HSE06 (partly with r2SCAN force constants) + T-matrix predicts that indium on the gallium site in monoclinic gallium(III) oxide (uncharged, at the octahedral gallium position) (remark: not checked against measurements) has a lowest phonon scattering resonance frequency (sharp or broad) from phase-shift analysis of 3.2 THz.
HSE06 (partly with r2SCAN force constants) + T-matrix gives lead on the zinc site in indium gallium zinc oxide (R3m) (ordered model, q = +2) (remark: not checked against measurements; the defect's scattering is probably a little low; a charged defect's resonance can depend on the cell's size; the real, disordered material conducts heat much less well) a lowest phonon scattering resonance frequency (sharp or broad) from phase-shift analysis of 2.2 THz.
PBEsol (partly with r2SCAN force constants) + T-matrix predicts that oxygen on a lattice site in diamond (carbon) (charge state -2) (remark: not checked against measurements; from a small supercell, whose images affect the defect strongly) has a lowest phonon scattering resonance frequency (sharp or broad) from phase-shift analysis of 7.8 THz.
r2SCAN + T-matrix predicts that molybdenum on the silicon site in β-silicon carbide (neutral defect with 2 unpaired electrons) (remark: not checked against measurements; leaves out scattering by the defect's spin or reorientation) has a lowest phonon scattering resonance frequency (sharp or broad) from phase-shift analysis of 4.5 THz.
r2SCAN + T-matrix gives magnesium on the boron site in c-boron nitride (defect charge +1, spin magnetic moment 2 μB) (remark: not checked against measurements; the defect's scattering is probably a little low; a charged defect's resonance can depend on the cell's size; leaves out scattering by the defect's spin or reorientation; rough, as its spin state depends on the k-points; sensitive to a small gap between the defect's levels) a lowest phonon scattering resonance frequency (sharp or broad) from phase-shift analysis of 8.7 THz.
HSE06 (partly with r2SCAN force constants) + T-matrix gives C on Ga's site in zinc-blende GaAs (F-43m) (charge +1) (remark: not checked against measurements; the defect's scattering is probably a little low; a charged defect's resonance can depend on the cell's size) a lowest phonon scattering resonance frequency (sharp or broad) from phase-shift analysis of 3.7 THz.
r2SCAN + T-matrix predicts that F on Si's site in diamond cubic Si (Fd-3m) (charge +1, F relaxed off the site) (remark: not checked against measurements; rough, as an atom is too loosely held to be harmonic) has a lowest phonon scattering resonance frequency (sharp or broad) from phase-shift analysis of 1.5 THz.
PBEsol (partly with r2SCAN force constants) + T-matrix predicts that chlorine on the phosphorus site in B3 aluminum phosphide (charge state +2) (remark: not checked against measurements; the defect's scattering is probably a little low; a charged defect's resonance can depend on the cell's size) has a lowest phonon scattering resonance frequency (sharp or broad) from phase-shift analysis of 2.8 THz.